First-principles data

## monoclinic GaInO3 (C2/m), -1.5% uniaxial deformation along [010]
HSE06@PBE results
calculated band gap: 3.39 eV
experimental value: unstrained GaInO3 (β-Ga2O3 type, C2/m): band gap = 3.3 eV (approximate)

## rhombohedral Co3RhSi4 (R3), biaxial ε∥ = +2.4%, (0001) plane
PBEsol results
calculated band gap: 0.00 eV

## GeSiO4 (P321)
r2SCAN results
calculated band gap: 4.57 eV

## wurtzite GaN (P63mc), on the lattice of AlN
B3LYP results
calculated band gap: 4.14 eV
experimental value: unstrained GaN (P63mc): band gap = 3.39 eV (300 K)

## trigonal Mo2S8TaW (P3m1)
r2SCAN+rVV10 results
calculated band gap: 0.00 eV

## trigonal MgS2SeZn2 (P3m1)
LDA (VWN) results
calculated band gap: 1.62 eV

## tetragonal CaNb2O6 (P4_2/mnm), -3.6% biaxial strain parallel to (001), zero out-of-plane strain
PW91 results
calculated band gap: 2.20 eV

## rhombohedral C3GeRu4 (R3m)
vdW-DF-C09 results
calculated band gap: 0.00 eV

## orthorhombic Al2As3In4N3 (Pmm2), biaxial ε∥ = -3%, (001) plane
PBE results
calculated band gap: 0.00 eV

## rhombohedral MoO12Te3 (R-3)
HSE06@PBE results
calculated band gap: 3.22 eV

## BaSb2O6 (P-31m), -3.6% biaxial strain in the (11-20) plane, other dimensions held
HSE06@PBE results
calculated band gap: 5.03 eV

## monoclinic BrClPd (Cc)
HSE06@PBE results
calculated band gap: 1.96 eV

## CaMgB8 (Pmn21)
LDA results
remark: doubtful: the gap is so narrow that the bands may be crossed or inverted
calculated band gap: 0.04 eV

## cubic Br6Rb2Sn, biaxial ε∥ = +1.5%, (110) plane
PBE0@PBE results
calculated band gap: 3.00 eV

## SnSiGe2 (P3m1), +0.75% biaxial strain in the (0001) plane
MS2 results
calculated band gap: 0.00 eV

## Ba2PbGeF12 (C2/m)
HSE06@PBE results
calculated band gap: 5.66 eV

## hexagonal NNb (P6_3mc)
SCAN results
calculated band gap: 0.00 eV
experimental value: NNb (δ, cubic, Fm-3m): band gap = 0 eV (a metal, no gap)

## orthorhombic PdPtSi2 (Pmn2_1), biaxial ε∥ = +3%, (001) plane
PBE results
calculated band gap: 0.00 eV

## rhombohedral C2N3Ti3V2 (R3m), +5.4% [0001]/[1-100] shear strain
r2SCAN results
calculated band gap: 0.00 eV

## monoclinic Ni2RuSi8Ti (P2/m), pressure: 4 GPa
revTPSS results
calculated band gap: 0.00 eV

## trigonal N4Sn3 (P31c)
HSE06@PBE results
calculated band gap: 1.44 eV
experimental value: N4Sn3 (γ, spinel, Fd-3m): band gap = 1.6 eV (direct, approximate)

## MgPdF4 (Cmmm), +2% biaxial strain in the (010) plane
LDA results
calculated band gap: 0.00 eV

## orthorhombic AlF4Li (Cmmm)
MS2 results
calculated band gap: 8.10 eV

## tetragonal KLiTe (P4/nmm), biaxial ε∥ = +1%, (001) plane
HSE03 results
calculated band gap: 2.99 eV

## tetragonal O9Pb3Ti2Zr (P4mm), +1% uniaxial deformation along [110]
PBEsol+U results
calculated band gap: 2.24 eV

## cubic Ca2H6Os (Fm-3m)
HSE06 results
calculated band gap: 4.06 eV

## rhombohedral MgO6Sn2Zn (R3), biaxial ε∥ = +1.2%, (0001) plane
HSE06@PBE results
calculated band gap: 3.61 eV

## Na4SnO3 (Cc)
PBE0@PBE results
calculated band gap: 3.40 eV

## ZrPtS2Se2 (P-3m1)
r2SCAN+D3(BJ) results
calculated band gap: 0.00 eV

## In3SbSe3Te3 (Pm)
HSE03 results
calculated band gap: 0.00 eV

## monoclinic BiCl (C2/m)
HSE06@PBE results
calculated band gap: 0.87 eV

## IK, free-standing 2D crystal, at the lattice parameters of TlI
HSEsol results
calculated band gap: 5.11 eV